crystal; symmetry; theory; result
NaBa2InTe3; R3m, No. 160; DFT (r2SCAN); net magnetic moment μ 0.00 μB per atom
Ta2RuH; Immm, No. 71; rev-vdW-DF2; formation enthalpy -0.12 eV per atom